- SrMn3HfN5 (Cmcm): r²SCAN largest local moment 3.47 Bohr magnetons, saturation magnetic polarisation Js 0.00 T, absolute value of the spin polarization at EF 0.00 %, ferromagnetic stabilization energy relative to the lowest competing magnetic order -93 meV per magnetic atom
- YRhS3 (Pnma): r2SCAN+rVV10 calculated smallest direct gap 1.10 eV
- BIr2Sc6 (Fm-3m): r²SCAN crystallographic density Dx 6.53 g/cm³, E_compound − E_competing phases 460 meV/atom, cohesive energy (E_coh) 5.27 eV atom⁻¹, DOS at EF 1.03 per eV per atom
- CoO7SeW (P21/c): r2SCAN+U+rVV10 (remark: the magnetic order is undecided) largest local moment 2.59 Bohr magnetons, saturation magnetic polarisation Js 0.00 T, ferromagnetic stabilization energy relative to the lowest competing magnetic order -6 meV per magnetic atom
- Ag3B2 (P21/c): r²SCAN volume 13.2 Å³ per atom
- CaCuMgSe4V (R3m): r²SCAN enthalpy of formation -1.21 eV atom⁻¹
- BFe3Mn3Si2 (P-62m): r²SCAN shear modulus μ 92 GPa, E 231 GPa
- BiRhRuO6 (P4mm): r2SCAN+rVV10 volume 12.7 Å³ per atom
- Cu3Sb2 (I4/mmm): r2SCAN+rVV10 crystallographic density Dx 8.40 g/cm³, E_compound − E_competing phases 40 meV/atom, cohesive energy (E_coh) 3.56 eV atom⁻¹, DOS at EF 0.39 per eV per atom
- GeMn2Se6Ta (R-3m): r2SCAN+rVV10 volume 21.9 Å³ per atom
- Nd2TiVO6 (P21/c): HSE06 volume 12.1 Å³ per atom
- α-B2Mo (P6/mmm): r²SCAN crystallographic density Dx 7.45 g/cm³, E_compound − E_competing phases 178 meV/atom, cohesive energy (E_coh) 6.28 eV atom⁻¹, DOS at EF 0.49 per eV per atom [measured: density = 7780 kg/m³ (AlB2 type), cohesive energy = 6.55 eV per atom (hexagonal, atomization energy from thermochemical data at 298 K)]
- BiGaO3 (P31): HSE06 calculated smallest direct gap 4.53 eV
- MgCo2Ga (Fm-3m): r²SCAN largest local moment 1.35 Bohr magnetons, saturation magnetic polarisation Js 0.00 T, absolute value of the spin polarization at EF 0.00 %, ferromagnetic stabilization energy relative to the lowest competing magnetic order -44 meV per magnetic atom
- Zn3O2Se (Cc): r2SCAN+rVV10 volume 14.5 Å³ per atom
- MoCo (P21/m), double counting: fixed, bands: r2scan, kelvin: 600: r2SCAN+DMFT at 600 K with a fixed double counting, paramagnetic DMFT-calculated electronic gap of the paramagnet 0.0 eV, maximum persistent local moment μ_loc (one Cartesian component, paramagnetic DMFT) 0.72 Bohr magnetons, maximum root-mean-square z component of the instantaneous local moment in DMFT 1.74 Bohr magnetons
- PdB (C2/m): r²SCAN crystallographic density Dx 9.07 g/cm³, E_compound − E_competing phases 227 meV/atom, cohesive energy (E_coh) 5.13 eV atom⁻¹, DOS at EF 0.25 per eV per atom
- Fe6Rh2Pt (P-3m1), double counting: fixed, bands: r2scan, kelvin: 600: r2SCAN+DMFT at 600 K with a fixed double counting minimum of the magnetic-ion character at the VBM and at the CBM (DMFT, 0 if gapless or if the gap is set by a wide band) 0.00 %, average long-lived magnetic moment of the Fe atoms from DMFT 2.42 Bohr magnetons
- AuHf2V (P4/nmm): r²SCAN crystallographic density Dx 13.53 g/cm³, E_compound − E_competing phases 28 meV/atom, cohesive energy (E_coh) 5.52 eV atom⁻¹, DOS at EF 0.61 per eV per atom
- Cr3O6Sb (R-3): r2SCAN+U+rVV10 enthalpy of formation -2.14 eV atom⁻¹
- Cr2Nb3O10 (P42/mnm): r2SCAN+U shear modulus μ 112 GPa, E 290 GPa
- Ag3O16Tc4 (P-4): r²SCAN crystallographic density Dx 5.04 g/cm³, E_compound − E_competing phases 41 meV/atom, cohesive energy (E_coh) 4.61 eV atom⁻¹, DOS at EF 0.43 per eV per atom
- BiS5Sb2 (P-1): r2SCAN+rVV10 volume 24.7 Å³ per atom
- Li2O6SiTe (R3): r²SCAN enthalpy of formation -2.05 eV atom⁻¹